Calculated properties

With B2GP-PLYP-D3(BJ)//ωB97X-D3(BJ), we obtain for the gas-phase dissociative electron attachment e⁻ + Sn(SiH3)2 → Sn(SiH3) + SiH3⁻ (remark: not checked against measurements) a thermodynamic threshold energy at 0 K of 0.99 eV.

Calculations on the reaction N-H* + InMe3 → N-InMe2* + CH4 (first ligand exchange) on NH$_2$/NH-terminated β-Si$_3$N$_4$(0001) (6.0 NH$_2$ nm⁻², 6.0 NH nm⁻²) (in-plane supercell area 1.50 nm²) with r²SCAN+rVV10 yield a transition-state interatomic distance of the H–C bond made in the reaction of 1.44 Å, a transition-state interatomic distance of the In–N bond made in the reaction of 2.21 Å, a transition-state interatomic distance of the N–H bond broken in the reaction of 1.32 Å, a transition-state interatomic distance of the In–C bond broken in the reaction of 2.48 Å and a lower limit of the transition-state imaginary frequency of 1453 cm⁻¹.

With LDA, we obtain for the tetragonal polymorph of ZrO$_2$ (P42/nmc) with 3.12% of its cation sites taken by In and 3.12% by Ta (unstressed, disorder represented by a single Zr$_{30}$InTaO$_{64}$ quasirandom cell) (remark: not checked against measurements) a smallest of the three pseudocubic lattice parameters of 5.031 Å, an intermediate pseudocubic lattice parameter of 5.032 Å and a pseudocubic long-axis length of 5.120 Å.

Calculations on one V atom on free-standing monolayer 1H-TaS2 with one S vacancy in the upper face with rev-vdW-DF2 (remark: the same calculation in r2SCAN+rVV10 missed its lab check) yield a saddle-point energy for permeation relative to the free atom of -2.64 eV, a saddle-point energy for V permeation through the sheet, relative to bulk V of 2.92 eV and a ΔE$_{TS}$ for passing through the sheet (ref. adatom on pristine sheet) of 2.83 eV.

Calculations on a C atom (bonded to 2 H and 2 C; one of 2 alike) of intact adsorbed BuOH on clean Cu(111) (adsorbed at a surface density of 1.14 × 10¹⁴ per cm²) with r²SCAN+rVV10 yield a C–H bond length of 1.10 Å, a bond distance R(C–C) of 1.52 Å and a Δz above the uppermost heavy atom of the adsorbate-free surface of 3.4 Å.

Calculations on an isolated neutral Te–Pt atom pair (state: lowest found, energy reference: free atoms) with scalar-relativistic LDA (remark: not checked against measurements; lacks spin-orbit coupling, which matters here) yield a pair interaction energy at an interatomic distance of 1.2 Å of 130.8 eV, a pair interaction energy at an interatomic distance of 1.3 Å of 82.24 eV, a pair interaction energy at an interatomic distance of 1.4 Å of 50.40 eV, a pair interaction energy at an interatomic distance of 1.5 Å of 29.85 eV, a pair interaction energy at an interatomic distance of 1.6 Å of 16.56 eV and a pair interaction energy at an interatomic distance of 1.8 Å of 2.463 eV.

Calculations on hydrogen interstitial near the heterointerface of an amorphous SiO$_2$ film on amorphous InGaZnO$_4$ (site in a-InGaZnO$_4$ at 1.9 Å from interface no. 2, coordinated by 1 O in the +1 state and by 1 O in the -1 state) with HSE (remark: one site in one model; shallow levels aren't counted) yield an only stable charge state within the gap of amorphous InGaZnO$_4$ of 1 e.

With HSE, we obtain for an oxygen self-interstitial next to gallium on the zinc site in ZnGaInO$_4$ in P2/m (ordered-cation model, ground-state structure for each q) (remark: the pair may not be bound; not checked against measurements) a thermodynamic transition level ε(+1/-1) relative to the valence band maximum at a hydrostatic volumetric strain of -1.5% of 2.072 eV, a thermodynamic transition level ε(+1/-1) relative to the valence band maximum at a hydrostatic volumetric strain of +1.5% of 2.135 eV, a (+1/-1) charge transition level above the VBM at -2% biaxial strain in the (001) plane of 2.383 eV, a (+1/-1) charge transition level above the VBM at +2% biaxial strain in the (001) plane of 1.821 eV, a Fermi level above E$_V$ at which the stable charge state changes between +1 and -1, at -1% strain under uniaxial stress along [100] of 2.156 eV and a Fermi level above E$_V$ at which the stable charge state changes between +1 and -1, at +1% strain under uniaxial stress along [100] of 2.060 eV.

With RPBE on r²SCAN geometries, we obtain for cobalt on the aluminum site in AlTi$_2$C in P6$_3$/mmc (remark: not checked against measurements) a dissolution energy of Co with elemental bulk Co and Al as reference states of 1.83 eV.

With rev-vdW-DF2, we obtain for an ordered monolayer of the sulfonic acid C4H10O3S (R-SO3H → RSO3* + ½ H2, R = butyl) on clean Ru(0001) (Γ = 3.17 molecules nm⁻², 1/cell) (remark: this kind of calculation missed its lab check; such tilts were far too large) an off-normal tilt of the molecular chains of 77 deg.

With ωB97M-V//ωB97X-D3(BJ), we obtain for the gas-phase dissociation Mo(CO)2(PH3)⁺ → Mo(CO)(PH3)⁺ + CO (remark: not checked against measurements; unsure, as CCSD(T) disagrees; a ground state's spin is unsure) an energy of dissociation at 0 K of 1.10 eV.

With B3LYP-D4/C-PCM, we obtain for the intermediate in the aqueous cleavage of the Si-O bond of SiH(OH)2-OSiH3 (a cluster model of hydrogen silsesquioxane) by water (3 further explicit waters, in pure water, associative path; at this point: adduct) an interatomic distance r(Si-O) for the bond to the departing group of 1.829 Å.

Calculations on near-interface Ga vacancy in a pseudomorphic Al$_{0.5}$Ga$_{0.5}$N/GaN(0001) heterostructure (6.0 Å inside Al$_{0.5}$Ga$_{0.5}$N, measured from interface 2 with the N-polar (000-1) face of GaN, bonded to 4 N) with r²SCAN (remark: one site in one model; a broken-symmetry spin state; the same calculation in HSE06 missed its lab check) yield a Hubbard U of the defect level, U_eff, with q = 0 as the middle charge state of 0.91 eV.

With HSE06 on r²SCAN+rVV10 geometries, we obtain for polar orthorhombic (Pca21) ZrO2 with In on 12.5% of the cation sites and compensating vacancies on 3.12% of the O sites (stress-free, one quasi-random Zr28In4O62 cell, uniform polarization reversal with oxygen crossing the cation planes, through Pbcm) (remark: not checked against measurements) a polarisation switching barrier of 155.8 meV per formula unit.

Calculations on the reaction S (adatom) + Si (top layer) → S (top layer) + Si (adatom) (an adatom's exchange into the top layer) on clean Si(001)-2×1 at an in-plane strain of −1.5% (in-plane supercell area 2.29 nm²) with transition-state theory on r²SCAN+rVV10 (remark: not checked against measurements; a bare dimer is flat rather than buckled in some state) yield a log10 of the rate constant in s⁻¹ at 400 °C of 1.2, a log10 of the rate constant in s⁻¹ at 600 °C of 3.9, a log10 of the rate constant in s⁻¹ at 800 °C of 5.7 and a log10 of the rate constant in s⁻¹ at 1000 °C of 6.8.

With TASK on r²SCAN geometries, we obtain for F-43m GaAs with [Si_Ga] = 1.4×10²¹ cm⁻³ (6.25% of Ga sites) (neutral dopants in a periodic supercell, undoped r2SCAN lattice parameters, without SOC) (remark: not checked against measurements; the sampled k-points may miss some valleys) a Fermi level position above the CBM of 0.779 eV.

Calculations on the cleavage of the Si-H bond in SiHF$_2$-H by aqueous F⁻ (3 additional explicit water molecules, 1 M etchant, associative mechanism) with r²SCAN-D4/SMD//B3LYP-D4 (remark: this method missed its lab check; the change with temperature is unreliable) yield a base-10 logarithm of the per-bond Eyring rate in s⁻¹ at 80 °C and an etchant concentration of 1 mol L⁻¹ of 1.9.

With r²SCAN, we obtain for Zn-for-Al substitution at the (101)[010] symmetric tilt grain boundary in the θ phase CuAl$_2$ (solute coverage of one atom per 0.92 nm²) (remark: not checked against measurements; a lower structure of the clean boundary exists) a min E$_{seg}$ vs. substitutional solute in bulk CuAl$_2$ (E$_{seg}$ < 0: segregation favored) of -0.22 eV.

Calculations on copper on the silicon site in alpha-quartz SiO$_2$ in P3$_2$21 (charge -1, spin 1, about C2 symmetry, nucleus: Si with 4 O at 1.59 to 1.63 Å, 3.11 Å from the atom with the most spin, mean of 2 alike) with HSE (remark: the isotropic part lacks core polarization) yield a Si-29 contact hyperfine constant of -1.37 MHz and a b(²⁹Si) (A∥ = a + 2b) of -1.25 MHz.

With ωB97M(2)//PBE0-D3(BJ), we obtain for the gas-phase reaction Zr(OMe)4(NHMe2) → Zr(OMe)4 + HNMe2 (remark: not checked against measurements) a BDE at 298 K of 70.6 kJ mol⁻¹.

Calculations on the gas-phase dissociation WSCl3 → WSCl2 + Cl with ωB97M-V//ωB97X-D3(BJ) (remark: not checked against measurements; a ground state's spin is unsure) yield a D_0 of 3.77 eV.

With HSE06 on r²SCAN geometries, we obtain for a Ga atom (neighbours O at 1.78, 1.81, 1.86 and 1.91 Å; nearest metal Zn at 2.83 Å; 2.56 Å from the defect) at an O vacancy (charge +2; the missing O was bonded to 2 In and 2 Ga; nearest metals Ga at 2.3 Å, In at 2.3 Å, Ga at 2.6 Å, In at 2.6 Å and In at 3.4 Å) in amorphous oxide with a metal composition of In:Ga:Zn = 4:2:3 (remark: such values missed their lab check; a learned potential made the glass) a ⁷¹Ga quadrupole coupling constant (C_Q) of 21.3 MHz and an asymmetry parameter η of the electric field gradient tensor of 0.49.

Calculations on gaseous GaCl2(NC4H8)⁺ (doublet, cation of: dichloro(pyrrolidino)gallium) with ωB97X-D3(BJ) yield a distance from central Ga to ligand Cl of 2.075 Å, an interatomic distance d(Ga-N) of 1.946 Å, a Cl–Ga–Cl valence angle of 135 deg and a Cl-Ga-N bond angle of 112 deg.

With r²SCAN+rVV10, we obtain for Al adatom on free-standing 1H-phase MoS$_2$ monolayer under 6% biaxial tension with a top-face and a bottom-face S vacancy placed as close as possible (remark: not checked against measurements; leaving the opening costs more) a ΔE‡ for passage through the sheet, relative to the landing site of 0.63 eV and a penetration barrier through the sheet from the most stable site of 0.64 eV.

Calculations on the gas-phase reaction Hf(OtBu)4 + NH3 → Hf(NH2)(OtBu)3 + tBuOH with ωB97M-V//PBE0-D3(BJ) (remark: not checked against measurements) yield an enthalpy change of the reaction at 298 K of 77.1 kJ mol⁻¹, a free energy change ΔG for the reaction at 298 K, 1 bar of 72 kJ mol⁻¹, a free energy change ΔG for the reaction at 500 K, 1 bar of 65 kJ mol⁻¹ and a free energy change ΔG for the reaction at 700 K, 1 bar of 58 kJ mol⁻¹.

With RPBE//rev-vdW-DF2, we obtain for SiH3F adsorbed on Ni-terminated δ-Ni2Si(100) (axes b < a < c) (remark: the same calculation in rev-vdW-DF2 missed its lab check) a surface binding energy of the adsorbate, E$_b$ (negative if bound) of -1.19 eV and a ΔE$_{form}$ with HF, SiH$_4$ and H$_2$ gases as the energy reference of -2.16 eV.

With RPBE//r²SCAN+rVV10, we obtain for the reaction O(g) → O(surface) on initially bare Al(110), after adsorbing 26.7 O per nm² (0.90 nm² cell) (remark: r2SCAN+rVV10 missed its lab check; a rebuilt layer, which a real surface needn't reach) a coverage-averaged reaction energy, 0 → this coverage of -7.32 eV.

With PBE0-D3(BJ)//ωB97X-D3(BJ), we obtain for the gas-phase dissociative ionization e⁻ + VH4 → VH3 + H⁺ + 2 e⁻ (remark: not checked against measurements) a thermodynamic threshold energy at 0 K of 15.20 eV.

Calculations on diffusion of interstitial gold in zinc blende SiGe in F-43m (an ordered alloy, path: the lowest for long-range travel, charge -1) with GGA-PBEsol (remark: a rival form or path lies close; not checked against measurements) yield a lowest eigenvalue of the saddle-point elastic dipole tensor relative to the orientation-averaged ground state (positive for lattice expansion) of -10.5 eV, an intermediate principal component of the activation elastic dipole, saddle point minus orientation-averaged ground state (positive if it expands the crystal) of 5.4 eV and a max. principal value of the migration dipole tensor, transition state minus orientational average of the ground state (> 0 for expansion) of 5.4 eV.

With ωB97M-V//ωB97X-D3(BJ), we obtain for the gas-phase dissociative ionization e⁻ + GaH2(PH3) → GaH(PH3)⁺ + H + 2 e⁻ (remark: not checked against measurements) a thermodynamic threshold energy at 0 K of 9.19 eV.

With harmonic transition-state theory on optB88-vdW//rev-vdW-DF2, we obtain for the reaction Ir(cod)(Cp)* → Ir(cyclo[CCH2CH2CHCHCH2CH2CH])(Cp)* + H* on Ir(111) (cod: 1,5-cyclooctadiene) (remark: the same calculation in rev-vdW-DF2 missed its lab check on barriers) a base-10 logarithm of the forward reaction rate constant in s⁻¹ at 200 °C of 7.0, a base-10 logarithm of the forward reaction rate constant in s⁻¹ at 300 °C of 7.9, a base-10 logarithm of the forward reaction rate constant in s⁻¹ at 400 °C of 8.5, a lg(k$_{rev}$/s⁻¹) at 300 °C, site-normalised, unit coverages of -13.2 and a log10 of the reaction probability per incident gas molecule at 300 °C of 0.0.

Calculations on a 5-atom Co cluster on bare θ-TaN(0001), ending in Ta (lowest form found, unreacted with the surface) with r²SCAN+rVV10 (remark: this method missed its lab check; the program warned about an electronic state; the slab's magnetism may be an artefact) yield an average adatom–adatom binding energy per atom of the cluster, isolated-adatom reference (positive = attractive) of 0.07 eV, a detachment energy of one atom to an isolated adatom of 0.34 eV, an E$_b$ = (E$_{slab}$ + n E$_{atom}$ − E$_{cluster}$/slab)/n of 4.86 eV and a fragmentation energy, N → 3 + 2 atoms, both fragments adsorbed of 0.56 eV.